First-principles data

Formula & System & Method & Remark & Result \\
\hline
clean (111) surface of Pd & reaction NH3 → NH2* + H* (dissociative adsorption), 1.05 nm² cell & transition-state theory on rev-vdW-DF2//r2SCAN+rVV10 & r2SCAN+rVV10 missed its lab check on barriers; its electronic state is in doubt & log10 of the rate of crossing the barrier in s⁻¹ (from the gas at 1 Torr, per free site, 200 °C) -1.1; log10 of the rate of crossing the barrier in s⁻¹ (from the gas at 1 Torr, per free site, 300 °C) -0.4; log10 of the rate of crossing the barrier in s⁻¹ (from the gas at 1 Torr, per free site, 400 °C) 0.2; log10 of the rate constant of crossing the barrier in s⁻¹ (from the adsorbed state, 100 °C) -4.3; log10 of the rate constant of crossing the barrier in s⁻¹ (from the adsorbed state, 200 °C) -0.7; log10 of the rate constant of crossing the barrier in s⁻¹ (from the adsorbed state, 300 °C) 1.7 \\
interstitial F at the (10-12) twin boundary in WC-type TaN & one solute atom per 0.69 nm² & DFT-PBEsol & not checked against measurements & Rice-Wang change in the work of separation per solute atom (negative if embrittling) (solute left where the cleavage finds it) -2.19 eV \\
uncoated wurtzite-phase ZnO (10-10) & ordered monolayer of the carboxylic acid C8H8O2 (R-COOH → RCOO* + H*, R = benzyl, H* on a surface anion), 2.39 molecules per nm², 2 per cell & rev-vdW-DF2 & this kind of calculation missed its lab check; such tilts were far too large & mean tilt of the tails from the surface normal 89.5 degrees \\
Zr diffusion along the coincidence interface of Cu(111) with C-terminated 3C-SiC(-1-1-1) & matched at 13:9 surface cells, rotated by 13.9°, SiC strained by -1.4% and -1.4% & DFT-PBEsol & the same calculation in r2SCAN missed its lab check; an idealized interface & segregation energy from its most stable site in bulk Cu (negative if bound) -2.04 eV \\
In_6/m-HfO2(-111) with 2.3 terminal OH/nm² and 2.3 bridging OH/nm² & lowest form found, unreacted with the surface & HSE06+D3(BJ)//r2SCAN+rVV10 & the same calculation in r2SCAN+rVV10 missed its lab check & binding energy per atom against isolated adatoms (positive if bound) 0.46 eV; binding energy per atom against free atoms (positive if bound) 1.99 eV; energy to split into adsorbed clusters of 4 and 2 atoms 1.18 eV \\
Sn atom at the [1-100]-axis symmetric tilt grain boundary on the (11-23) plane of hcp Ru & substituting for Ru 2.6 Å from the boundary plane, one solute atom per 0.83 nm² & DFT-r2SCAN & this method missed its lab check & segregation energy from a substitutional site in bulk Ru (negative if bound) -0.27 eV \\
additional beryllium atom in the amorphous NbN matrix & relaxed from the largest voids, mean over sites & DFT-r2SCAN & this method missed its lab check; a learned potential made the glass; the glass settled further at some sites; single hops understate the barrier to diffusion & barrier of the easiest single hop 1.34 eV; solution energy at the easiest hop's saddle (against bulk Be) 1.09 eV \\
one F atom replacing one O atom in a-Ga2O3 & at an O site originally bonded to Ga at 1.86 Å, Ga at 1.94 Å, Ga at 2.05 Å, Ga at 2.08 Å & DD-PBE0 & a learned potential made the glass; not checked against measurements; one site in one model; a lower form of another sort isn't counted & Fermi level, counted upwards from the conduction band minimum, at which the ion takes two electrons and parts into a neutral O vacancy and a distant ion (charge +1) -0.95 eV \\